Calculated properties

Crystal, Space group, Method, Lowest optical phonon at the zone centre (negative if imaginary) [cm⁻¹], Mean lattice thermal conductivity at 300 K [W/(m K)], Lattice thermal conductivity across the c axis at 300 K [W/(m K)], Lattice thermal conductivity along the c axis at 300 K [W/(m K)], Mean lattice thermal conductivity at 300 K with a single isotope of each element [W/(m K)]
MgIn₂Te₄, #111, r2SCAN, 44.00, 4.070, 4.592, 3.026, 4.138